Simulation summary

According to PBEsol, the Ru monomer on W(110) with a quarter of the first-layer atoms replaced by Mg (remark: the same calculation in r2SCAN+rVV10 missed its lab check on metal adatoms; the added element's arrangement is assumed) has an adsorption energy from the free atom (negative if bound) of -7.743 eV.

According to rev-vdW-DF2, a single Au adatom on Si(111), with one H on each top Si atom (remark: the same calculation in r2SCAN+rVV10 missed its lab check on metal adatoms; it has partly or wholly broken a bond of the surface) has an adsorption energy from the free atom (negative if bound) of -1.375 eV.

According to RPBE, a single Mo adatom on Cu(111) with Ga in a quarter of its top layer (remark: the same calculation in r2SCAN+rVV10 missed its lab check on metal adatoms; the added element's arrangement is assumed) has an adsorption energy from the free atom (negative if bound) of -1.983 eV.

According to RPBE, C/TiC(100) (single adatom, bare surface) (remark: not checked against measurements) has an adsorption energy from the free atom (negative if bound) of -6.411 eV.